DFT results

Task: estimate the DFT-PBEsol result for GdGePd [P-62m, no. 189].
Answer: vt (polycrystal) 2.230 km/s and Debye temperature (elastic) 277.4 K

Q: What does DFT-HSE06 give for PdSiTi [P-62m, no. 189]?
A: The vt (polycrystal) is 3.429 km/s and the Debye temperature (elastic) is 466.5 K.